Relaxed structures from a DFT study of Hf on Zn's site near the interface of amorphous HfO2 on amorphous InGaZn4O7

They can include metastable forms and reference structures, such as a clean host or a free molecule. Learned potentials proposed many of the starting structures, and made any amorphous part.

A periodic cell (Ga11Hf41In11O157Zn43, charge +2), relaxed in r2SCAN:
263
Lattice="11 0 0 0 11 0 0 0 26.5684" pbc="T T T"
O 4.402 8.616 0.126
O 2.95 6.491 0.637
O 10.966 7.116 0.56
In 1.464 2.522 0.828
O 6.806 8.978 0.871
O 9.733 9.496 0.876
Zn 0.182 10.777 1.044
Zn 7.333 7.107 1.086
O 6.168 5.551 1.32
Zn 2.796 8.387 1.293
Zn 5.912 1.794 1.399
O 1.331 4.486 1.474
In 8.01 10.531 1.543
O 5.157 10.984 1.515
O 1.814 9.928 1.687
Zn 4.395 6.002 1.891
O 10.851 1.583 2.014
Zn 3.326 0.055 2.141
Zn 10.157 7.928 2.15
O 7.793 1.44 2.319
Zn 5.554 9.182 2.412
O 2.617 1.847 2.472
O 5.403 3.224 2.595
O 8.876 4.126 2.703
Zn 6.907 4.372 2.693
Ga 9.294 2.364 2.758
O 8.425 7.26 2.788
O 4.254 7.847 2.793
Zn 1.49 5.182 3.215
O 3.469 5.46 3.628
O 7.048 9.956 3.558
Zn 0.978 1.83 3.691
In 3.728 3.204 3.717
O 0.125 6.491 3.689
O 10.276 9.171 3.926
O 4.006 10.514 4.01
In 9.009 5.707 4.128
Zn 5.798 0.229 4.365
O 1.718 3.515 4.432
Ga 3.813 7.129 4.428
Zn 8.174 8.656 4.393
O 9.957 1.873 4.506
O 7.033 4.919 4.633
Zn 10.095 10.944 4.689
Ga 0.38 7.948 4.756
O 5.011 2.031 5.023
O 2.249 8.228 4.965
O 1.269 0.273 5.086
Ga 2.747 10.076 5.166
Zn 6.336 3.36 5.437
O 8.267 7.225 5.686
O 4.969 7.372 5.818
Zn 0.917 4.578 5.884
O 9.961 4.932 5.876
Zn 9.497 3.027 6.095
Zn 6.498 6.124 6.148
O 8.873 10.44 6.105
O 5.981 10.831 6.386
O 2.159 5.899 6.508
Ga 1.162 1.315 6.641
O 0.137 7.957 6.608
O 7.711 2.426 6.732
Zn 4.676 1.328 6.778
Zn 5.467 8.98 6.82
O 0.391 2.931 6.943
O 5.307 4.454 6.872
O 3.281 9.504 6.931
Ga 7.647 0.517 6.95
In 9.413 6.559 7.347
Hf 2.158 7.763 7.343
O 2.845 1.111 7.383
Zn 10.081 9.597 7.384
Zn 3.64 5.087 7.487
O 0.156 0.224 7.737
O 7.561 5.554 7.957
In 6.561 3.661 8.426
O 5.204 2.02 8.526
O 6.262 8.341 8.453
Ga 2.66 10.542 8.55
Zn 0.597 3.889 8.708
O 10.689 5.598 8.708
O 3.439 6.947 8.714
O 9.381 8.392 8.744
O 7.679 0.275 8.757
O 1.506 9.048 8.825
O 2.564 4.147 8.955
Zn 3.317 2.379 9.261
Ga 0.203 0.959 9.442
In 6.739 6.492 9.645
Zn 5.746 0.555 9.659
O 4.176 10.276 9.652
O 2.014 0.832 9.841
O 10.609 2.618 9.804
Zn 4.596 8.355 9.754
In 7.712 9.37 9.864
O 5.308 4.952 10.02
In 10.929 8.967 10.33
Zn 8.262 1.399 10.443
O 7.35 3.166 10.405
In 3.265 5.58 10.441
O 10.077 10.894 10.364
Ga 10.312 5.94 10.46
O 8.466 6.122 10.857
O 0.61 7.126 10.979
O 6.261 8.062 10.963
O 6.927 0.031 11.12
O 4.067 2.143 11.071
Zn 5.566 3.409 11.379
O 3.764 7.373 11.518
O 9.016 8.873 11.515
In 3.326 0.039 11.589
Zn 8.454 4.289 11.638
O 10.486 4.578 11.707
Zn 10.76 2.645 11.778
O 1.544 9.883 11.899
Zn 2.051 8.041 12.131
O 2.418 4.739 12.167
O 9.087 1.623 12.3
Zn 9.438 10.658 12.264
Zn 2.744 2.732 12.421
Zn 8.29 7.403 12.542
Ga 5.186 8.018 12.629
O 4.756 9.821 12.61
O 1.031 1.869 12.956
Zn 6.424 10.822 12.98
Zn 0.589 5.475 13.089
O 5.15 4.019 13.191
O 6.545 6.996 13.411
O 3.703 0.975 13.482
O 8.204 4.114 13.544
O 1.456 7.149 13.71
Zn 1.046 10.886 13.708
O 6.562 1.637 13.82
Zn 3.507 4.999 13.814
Ga 8.295 2.291 13.898
O 9.578 6.665 13.851
O 10.224 9.979 13.883
Zn 6.508 5.077 13.984
Zn 10.762 8.124 14.312
O 7.197 9.564 14.264
O 2.934 3.182 14.429
O 10.944 4.288 14.618
O 4.515 8.137 14.599
Zn 4.083 10.278 14.603
Hf 4.815 2.227 14.71
O 2.207 9.724 14.864
Hf 1.103 2.684 15.006
O 9.366 1.536 15.188
Hf 9.292 5.266 15.337
Hf 2.581 7.717 15.405
Hf 8.766 10.303 15.387
O 3.064 5.754 15.51
Hf 6.534 7.83 15.523
O 0.992 0.835 15.585
O 7.281 5.886 15.611
O 4.764 0.672 16.019
O 5.076 3.773 16.049
O 0.648 7.898 16.115
O 8.481 8.327 16.116
O 8.204 3.745 16.203
O 7.548 0.46 16.523
O 10.276 9.97 16.628
O 1.806 3.303 16.815
Hf 1.336 10.272 16.872
O 5.391 6.576 16.997
O 5.853 9.107 16.958
O 9.823 6.006 17.12
Hf 8.742 2.065 17.225
Hf 3.364 4.619 17.191
O 2.921 8.766 17.159
Hf 6.606 4.708 17.373
Hf 10.136 8.004 17.479
Hf 5.858 0.063 17.661
O 1.958 0.696 18.078
O 10.241 3.498 18.069
Hf 4.481 7.914 18.181
O 10.169 1.009 18.284
O 7.249 2.863 18.321
O 2.988 6.239 18.355
Hf 0.903 2.293 18.518
O 4.9 4.269 18.515
O 0.392 9.347 18.631
O 7.688 5.808 18.732
O 8.773 8.652 18.915
O 7.503 0.285 18.991
O 4.753 9.866 18.961
O 5.098 1.484 19.201
O 2.327 3.806 19.2
Hf 9.569 5.102 19.184
O 0.261 6.799 19.295
Hf 9.357 10.597 19.561
O 5.632 7.402 19.826
Hf 4.193 3.222 20.099
Hf 1.831 5.667 20.101
Hf 7.207 1.98 20.307
Hf 7.662 7.671 20.282
O 8.644 3.626 20.384
Hf 1.081 8.777 20.392
O 0.624 1.994 20.517
Hf 4.361 10.962 20.548
O 2.398 10.312 20.557
O 2.734 7.555 20.65
O 8.98 1.11 20.843
O 10.939 4.657 20.752
O 8.973 6.386 20.937
O 10.872 10.335 21.041
O 5.902 3.404 21.112
O 3.335 1.663 21.176
O 3.567 4.98 21.204
O 8.341 9.506 21.281
O 6.165 0.509 21.427
Hf 10.002 2.732 21.574
Hf 4.69 7.357 21.665
Hf 1.583 0.721 21.829
O 4.715 9.426 21.873
O 10.948 7.963 22.066
O 6.713 7.96 22.153
O 1.399 5.919 22.326
Hf 10.21 5.88 22.467
O 7.861 2.519 22.677
O 5.735 5.869 22.662
Hf 6.595 10.014 22.693
Hf 9.882 9.858 22.837
O 1.714 3.223 22.932
O 10.838 1.126 22.954
Hf 6.539 4.053 22.972
O 1.626 9.704 22.981
Hf 2.939 4.643 23.142
O 10.297 3.922 23.222
O 8.274 5.468 23.44
O 3.57 7.308 23.362
Hf 1.535 7.693 23.459
O 4.619 3.462 23.628
O 8.274 10.861 23.564
O 2.383 0.983 23.764
O 8.838 8.247 23.781
Hf 7.114 7.06 24.087
O 5.71 0.583 24.242
Hf 0.524 2.464 24.48
O 10.966 6.702 24.496
O 6.036 8.87 24.494
Hf 7.764 1.5 24.634
O 10.777 9.666 24.73
Hf 4.058 1.873 24.852
Zn 9.129 4.133 24.911
O 2.471 5.681 24.851
O 7.174 3.562 24.975
Hf 1.829 10.429 24.955
O 9.544 2.079 25.121
O 5.607 6.106 25.268
O 2.142 8.42 25.294
Hf 3.933 7.167 25.434
O 2.379 2.915 25.56
Hf 9.854 8.085 25.631
O 3.64 0.013 25.779
O 10.977 4.093 25.764
O 8.198 6.979 25.911
Hf 5.556 10.19 26.026
O 0.833 0.859 26.06
O 7.259 0.418 26.321
Zn 5.901 4.391 26.256
O 5.075 2.615 26.393
Hf 1.09 5.639 26.383

A periodic cell (Ga11Hf41In11O157Zn43, charge +2), relaxed in HSE06:
263
Lattice="11 0 0 0 11 0 0 0 26.5684" pbc="T T T"
O 4.401 8.614 0.115
O 2.944 6.495 0.629
O 10.962 7.112 0.556
In 1.467 2.519 0.832
O 6.803 8.971 0.873
O 9.729 9.495 0.884
Zn 0.183 10.779 1.046
Zn 7.332 7.093 1.077
O 6.156 5.543 1.322
Zn 2.798 8.394 1.279
Zn 5.91 1.785 1.394
O 1.329 4.481 1.461
In 8.002 10.521 1.527
O 5.144 10.977 1.508
O 1.815 9.931 1.684
Zn 4.388 6.02 1.893
O 10.863 1.592 2.015
Zn 3.318 0.06 2.162
Zn 10.155 7.918 2.151
O 7.816 1.417 2.3
Zn 5.552 9.186 2.406
O 2.617 1.858 2.473
O 5.411 3.2 2.611
O 8.869 4.111 2.719
Zn 6.896 4.373 2.701
Ga 9.297 2.354 2.752
O 8.432 7.229 2.789
O 4.245 7.855 2.798
Zn 1.499 5.177 3.202
O 3.476 5.463 3.631
O 7.042 9.944 3.561
Zn 0.979 1.837 3.699
In 3.734 3.197 3.715
O 0.127 6.476 3.707
O 10.273 9.157 3.942
O 3.988 10.517 4.033
In 9.011 5.685 4.134
Zn 5.784 0.204 4.393
O 1.734 3.521 4.428
Ga 3.81 7.134 4.428
Zn 8.173 8.619 4.359
O 9.959 1.867 4.499
O 7.039 4.906 4.641
Zn 10.084 10.937 4.702
Ga 0.371 7.932 4.769
O 4.998 2.042 5.039
O 2.24 8.221 4.974
O 1.266 0.273 5.102
Ga 2.731 10.066 5.184
Zn 6.333 3.357 5.466
O 8.275 7.208 5.688
O 4.978 7.376 5.804
Zn 0.92 4.567 5.884
O 9.959 4.923 5.881
Zn 9.502 3.013 6.095
Zn 6.497 6.117 6.143
O 8.878 10.466 6.133
O 5.979 10.83 6.405
O 2.155 5.893 6.528
O 0.131 7.947 6.617
Ga 1.162 1.301 6.662
Zn 4.669 1.332 6.79
O 7.712 2.423 6.752
Zn 5.458 8.971 6.84
O 0.4 2.92 6.947
O 5.313 4.461 6.898
O 3.261 9.487 6.944
Ga 7.639 0.52 6.972
In 9.404 6.542 7.35
O 2.843 1.087 7.393
Hf 2.141 7.752 7.36
Zn 10.069 9.592 7.392
Zn 3.639 5.093 7.516
O 0.167 0.211 7.758
O 7.559 5.553 7.982
In 6.555 3.667 8.443
O 5.206 2.027 8.536
O 6.253 8.335 8.476
Ga 2.65 10.53 8.568
Zn 0.597 3.889 8.717
O 10.67 5.592 8.719
O 3.423 6.939 8.734
O 9.362 8.387 8.748
O 7.667 0.26 8.773
O 1.496 9.039 8.842
O 2.568 4.144 8.98
Zn 3.317 2.37 9.278
Ga 0.212 0.949 9.459
Zn 5.732 0.544 9.658
In 6.738 6.489 9.659
O 4.164 10.27 9.666
O 10.63 2.607 9.814
Zn 4.585 8.349 9.777
O 2.019 0.825 9.851
In 7.691 9.362 9.878
O 5.309 4.959 10.034
In 10.896 8.956 10.313
O 7.34 3.167 10.409
O 10.093 10.882 10.376
Zn 8.238 1.394 10.46
In 3.278 5.572 10.459
Ga 10.296 5.939 10.466
O 8.455 6.117 10.867
O 0.569 7.143 10.992
O 6.25 8.046 10.973
O 6.917 0.022 11.124
O 4.063 2.13 11.087
Zn 5.555 3.403 11.391
O 3.754 7.367 11.532
O 8.996 8.871 11.508
In 3.326 0.035 11.608
Zn 8.453 4.286 11.646
O 10.479 4.58 11.707
Zn 10.754 2.644 11.787
O 1.558 9.895 11.923
Zn 2.033 8.042 12.129
O 2.422 4.742 12.172
O 9.079 1.622 12.303
Zn 9.44 10.648 12.263
Zn 2.745 2.737 12.436
Zn 8.286 7.401 12.554
Ga 5.173 8.017 12.64
O 4.748 9.816 12.62
O 1.03 1.883 12.969
Zn 6.407 10.825 12.986
Zn 0.56 5.485 13.108
O 5.149 4.022 13.205
O 6.535 7.003 13.426
O 3.71 0.974 13.491
O 8.199 4.11 13.553
O 1.449 7.157 13.718
Zn 1.04 10.884 13.723
O 6.556 1.638 13.825
Zn 3.499 4.995 13.828
Ga 8.285 2.29 13.897
O 9.576 6.659 13.867
O 10.209 9.981 13.889
Zn 6.513 5.079 13.995
Zn 10.754 8.127 14.328
O 7.194 9.572 14.275
O 2.935 3.177 14.446
O 10.933 4.286 14.637
O 4.503 8.135 14.608
Zn 4.072 10.279 14.623
Hf 4.813 2.229 14.719
O 2.199 9.728 14.895
Hf 1.1 2.686 15.012
O 9.337 1.536 15.195
Hf 9.286 5.27 15.364
Hf 2.568 7.718 15.417
Hf 8.756 10.31 15.396
O 3.053 5.758 15.524
Hf 6.528 7.835 15.53
O 0.975 0.842 15.591
O 7.281 5.892 15.624
O 4.768 0.68 16.028
O 5.071 3.779 16.057
O 0.64 7.898 16.127
O 8.477 8.332 16.121
O 8.195 3.756 16.22
O 7.545 0.459 16.542
O 10.271 9.969 16.623
O 1.793 3.306 16.821
Hf 1.325 10.278 16.882
O 5.394 6.581 17.003
O 5.843 9.11 16.96
O 9.822 6.015 17.147
Hf 8.733 2.07 17.232
Hf 3.354 4.614 17.198
O 2.911 8.759 17.174
Hf 6.593 4.708 17.381
Hf 10.124 8.019 17.484
Hf 5.855 0.064 17.671
O 1.945 0.706 18.077
O 10.231 3.496 18.068
Hf 4.482 7.918 18.183
O 10.155 1.014 18.29
O 7.239 2.859 18.326
O 2.991 6.234 18.362
Hf 0.892 2.297 18.522
O 4.889 4.259 18.517
O 0.364 9.369 18.635
O 7.675 5.803 18.745
O 8.763 8.655 18.92
O 7.495 0.282 19.003
O 4.752 9.865 18.963
O 5.092 1.477 19.21
O 2.325 3.804 19.194
Hf 9.543 5.087 19.198
O 0.297 6.846 19.334
Hf 9.352 10.598 19.568
O 5.631 7.413 19.833
Hf 4.184 3.215 20.102
Hf 1.84 5.672 20.101
Hf 7.197 1.971 20.314
Hf 7.66 7.671 20.288
O 8.639 3.616 20.385
Hf 1.068 8.758 20.383
O 0.618 1.992 20.521
O 2.393 10.3 20.558
Hf 4.352 10.956 20.55
O 10.934 4.661 20.74
O 2.736 7.554 20.66
O 8.973 1.106 20.848
O 8.978 6.385 20.927
O 10.867 10.324 21.045
O 5.894 3.397 21.113
O 3.324 1.652 21.17
O 3.558 4.968 21.201
O 8.341 9.502 21.285
O 6.153 0.503 21.429
Hf 9.996 2.719 21.576
Hf 4.689 7.369 21.668
Hf 1.575 0.706 21.823
O 4.714 9.426 21.881
O 10.945 7.964 22.074
O 6.711 7.962 22.154
O 1.395 5.922 22.324
Hf 10.216 5.873 22.455
O 7.849 2.516 22.673
O 5.731 5.873 22.661
Hf 6.591 10.016 22.698
Hf 9.875 9.849 22.838
O 10.839 1.132 22.948
O 1.72 3.241 22.959
Hf 6.535 4.056 22.965
O 1.621 9.706 22.982
Hf 2.944 4.658 23.142
O 10.294 3.923 23.207
O 8.271 5.472 23.428
O 3.561 7.29 23.359
Hf 1.53 7.695 23.458
O 4.615 3.47 23.631
O 8.271 10.858 23.564
O 2.373 0.986 23.759
O 8.833 8.251 23.788
Hf 7.114 7.06 24.086
O 5.714 0.582 24.24
Hf 0.527 2.463 24.481
O 10.968 6.704 24.494
O 6.037 8.871 24.489
Hf 7.758 1.5 24.628
O 10.781 9.655 24.728
Hf 4.051 1.875 24.849
Zn 9.129 4.127 24.894
O 2.469 5.681 24.855
Hf 1.828 10.432 24.947
O 7.171 3.562 24.961
O 9.538 2.085 25.109
O 5.604 6.115 25.266
O 2.148 8.423 25.283
Hf 3.926 7.166 25.43
O 2.381 2.899 25.577
Hf 9.854 8.081 25.628
O 3.642 0.011 25.756
O 10.98 4.092 25.753
O 8.203 6.973 25.906
Hf 5.553 10.188 26.022
O 0.832 0.857 26.057
Zn 5.897 4.39 26.243
O 7.255 0.41 26.314
O 5.079 2.609 26.383
Hf 1.086 5.635 26.377

A periodic cell (Ga11Hf41In11O157Zn43, charge +1, net moment 1 μB), relaxed in HSE06:
263
Lattice="11 0 0 0 11 0 0 0 26.5684" pbc="T T T"
O 4.403 8.609 0.1
O 10.956 7.107 0.546
O 2.947 6.486 0.625
In 1.472 2.516 0.838
O 6.798 8.972 0.871
O 9.729 9.491 0.868
Zn 0.178 10.782 1.048
Zn 7.333 7.096 1.083
O 6.158 5.544 1.308
Zn 2.817 8.387 1.294
Zn 5.901 1.787 1.407
O 1.324 4.481 1.457
In 8.005 10.518 1.531
O 5.143 10.977 1.493
O 1.827 9.935 1.637
Zn 4.39 6 1.898
O 10.859 1.594 2.001
Zn 3.318 0.061 2.166
Zn 10.159 7.915 2.156
O 7.812 1.429 2.268
Zn 5.554 9.191 2.419
O 2.617 1.856 2.474
O 5.383 3.223 2.582
Ga 9.292 2.362 2.743
O 8.864 4.119 2.698
Zn 6.889 4.37 2.7
O 8.427 7.237 2.78
O 4.248 7.85 2.786
Zn 1.49 5.178 3.204
O 3.469 5.464 3.623
O 7.047 9.956 3.552
Zn 0.972 1.839 3.702
In 3.731 3.2 3.732
O 0.121 6.49 3.682
O 10.278 9.16 3.924
O 3.994 10.504 4.022
In 9.005 5.69 4.129
Zn 5.787 0.208 4.402
O 1.721 3.528 4.418
Ga 3.807 7.133 4.424
Zn 8.179 8.634 4.37
O 9.952 1.871 4.484
O 7.033 4.906 4.629
Zn 10.088 10.94 4.696
Ga 0.373 7.935 4.763
O 5.005 2.04 5.03
O 2.243 8.221 4.96
O 1.266 0.273 5.093
Ga 2.736 10.066 5.184
Zn 6.345 3.355 5.476
O 8.276 7.209 5.679
O 4.983 7.378 5.792
Zn 0.921 4.568 5.886
O 9.963 4.927 5.871
Zn 9.505 3.015 6.092
Zn 6.497 6.115 6.142
O 8.871 10.446 6.112
O 5.977 10.828 6.406
O 2.161 5.893 6.526
O 0.135 7.948 6.612
Ga 1.164 1.299 6.658
O 7.718 2.417 6.748
Zn 4.672 1.34 6.791
Zn 5.464 8.966 6.836
O 0.4 2.92 6.947
O 5.316 4.458 6.899
O 3.264 9.479 6.942
Ga 7.644 0.513 6.962
In 9.404 6.538 7.346
O 2.845 1.076 7.386
Hf 2.144 7.749 7.359
Zn 10.069 9.588 7.377
Zn 3.638 5.079 7.517
O 0.157 0.213 7.751
O 7.566 5.552 7.978
In 6.574 3.654 8.439
O 5.201 2.025 8.544
O 6.251 8.331 8.479
Ga 2.656 10.527 8.567
Zn 0.594 3.887 8.715
O 10.679 5.598 8.725
O 3.42 6.941 8.739
O 9.365 8.391 8.746
O 7.675 0.255 8.767
O 1.498 9.037 8.846
O 2.564 4.144 8.988
Zn 3.318 2.371 9.28
Ga 0.212 0.95 9.45
Zn 5.743 0.529 9.639
In 6.734 6.48 9.656
O 4.166 10.266 9.675
O 2.019 0.824 9.848
O 10.622 2.605 9.817
Zn 4.583 8.343 9.765
In 7.688 9.356 9.871
O 5.303 4.959 10.053
In 10.883 8.948 10.293
O 7.341 3.165 10.429
O 10.104 10.883 10.385
Zn 8.243 1.396 10.453
In 3.274 5.572 10.463
Ga 10.297 5.937 10.471
O 8.456 6.119 10.876
O 0.56 7.149 11.011
O 6.244 8.044 10.977
O 6.921 0.024 11.123
O 4.048 2.139 11.103
Zn 5.551 3.403 11.389
O 3.745 7.368 11.545
O 8.992 8.874 11.512
In 3.337 0.044 11.606
Zn 8.453 4.286 11.649
O 10.479 4.58 11.718
Zn 10.749 2.64 11.783
O 1.573 9.913 11.95
Zn 2.027 8.054 12.128
O 2.415 4.754 12.193
O 9.08 1.618 12.314
Zn 9.443 10.646 12.26
Zn 2.734 2.748 12.44
Zn 8.28 7.399 12.545
Ga 5.173 8.02 12.63
O 4.75 9.821 12.637
O 1.023 1.895 12.983
Zn 6.415 10.826 12.98
Zn 0.584 5.481 13.1
O 5.151 4.016 13.221
O 6.528 7.009 13.434
O 3.709 0.979 13.506
O 8.206 4.114 13.567
O 1.444 7.169 13.727
Zn 1.047 10.887 13.721
O 6.559 1.635 13.84
Zn 3.506 4.998 13.836
Ga 8.287 2.29 13.897
O 9.561 6.67 13.879
O 10.208 9.987 13.897
Zn 6.516 5.084 13.99
Zn 10.75 8.131 14.32
O 7.186 9.575 14.286
O 2.933 3.182 14.458
O 10.94 4.299 14.647
O 4.498 8.137 14.623
Zn 4.077 10.281 14.623
Hf 4.813 2.231 14.719
O 2.203 9.739 14.912
Hf 1.096 2.689 15.013
O 9.336 1.547 15.206
Hf 9.284 5.271 15.359
Hf 2.566 7.724 15.417
Hf 8.751 10.316 15.395
O 3.049 5.763 15.533
Hf 6.523 7.837 15.528
O 0.968 0.846 15.599
O 7.277 5.895 15.629
O 4.768 0.686 16.039
O 5.067 3.781 16.07
O 0.634 7.919 16.131
O 8.471 8.339 16.126
O 8.193 3.763 16.235
O 7.541 0.465 16.544
O 10.258 9.981 16.636
O 1.793 3.306 16.828
Hf 1.315 10.277 16.88
O 5.394 6.58 17.01
O 5.84 9.111 16.963
O 9.82 6.019 17.147
Hf 8.73 2.073 17.237
Hf 3.355 4.612 17.198
O 2.902 8.754 17.186
Hf 6.592 4.712 17.383
Hf 10.113 8.023 17.479
Hf 5.854 0.065 17.671
O 1.943 0.701 18.081
O 10.234 3.499 18.071
Hf 4.478 7.918 18.183
O 10.155 1.02 18.296
O 7.237 2.863 18.334
O 2.991 6.23 18.368
Hf 0.894 2.295 18.521
O 4.889 4.263 18.525
O 0.351 9.371 18.641
O 7.676 5.809 18.752
O 8.755 8.655 18.92
O 7.499 0.288 19.003
O 4.754 9.864 18.968
O 5.089 1.476 19.211
O 2.326 3.8 19.199
Hf 9.547 5.09 19.197
O 0.298 6.844 19.338
Hf 9.354 10.595 19.567
O 5.628 7.411 19.833
Hf 4.185 3.213 20.104
Hf 1.841 5.669 20.103
Hf 7.202 1.973 20.319
Hf 7.658 7.665 20.285
O 8.643 3.618 20.386
Hf 1.067 8.756 20.382
O 0.623 1.991 20.522
O 2.394 10.298 20.557
Hf 4.353 10.955 20.552
O 10.937 4.659 20.738
O 2.737 7.553 20.661
O 8.978 1.106 20.848
O 8.981 6.386 20.929
O 10.87 10.324 21.046
O 5.894 3.396 21.114
O 3.326 1.649 21.176
O 3.557 4.965 21.203
O 8.344 9.501 21.282
O 6.155 0.501 21.426
Hf 10.002 2.72 21.575
Hf 4.689 7.369 21.669
Hf 1.576 0.702 21.826
O 4.714 9.426 21.884
O 6.712 7.962 22.15
O 10.947 7.965 22.07
O 1.394 5.919 22.322
Hf 10.216 5.873 22.459
O 5.736 5.872 22.65
O 7.845 2.515 22.666
Hf 6.596 10.015 22.697
Hf 9.877 9.848 22.837
O 10.84 1.131 22.946
O 1.719 3.237 22.96
Hf 6.537 4.057 22.967
O 1.629 9.704 22.983
Hf 2.942 4.654 23.143
O 10.292 3.923 23.204
O 8.271 5.472 23.426
O 3.561 7.281 23.358
Hf 1.53 7.693 23.457
O 4.615 3.469 23.628
O 8.275 10.863 23.556
O 2.369 0.982 23.76
O 8.832 8.253 23.784
Hf 7.114 7.061 24.086
O 5.718 0.581 24.231
Hf 0.53 2.455 24.485
O 10.961 6.704 24.484
O 6.046 8.872 24.483
Hf 7.756 1.496 24.63
O 10.784 9.649 24.721
Hf 4.055 1.87 24.846
Zn 9.132 4.124 24.894
O 2.463 5.674 24.852
O 7.177 3.561 24.959
Hf 1.832 10.426 24.954
O 9.538 2.082 25.104
O 5.602 6.106 25.251
O 2.147 8.414 25.278
Hf 3.922 7.155 25.433
O 2.386 2.893 25.579
Hf 9.851 8.083 25.631
O 3.648 0.007 25.745
O 10.982 4.09 25.744
O 8.198 6.976 25.902
O 0.83 0.856 26.046
Hf 5.558 10.184 26.025
Zn 5.905 4.386 26.248
O 7.272 0.388 26.298
O 5.096 2.596 26.369
Hf 1.085 5.632 26.381
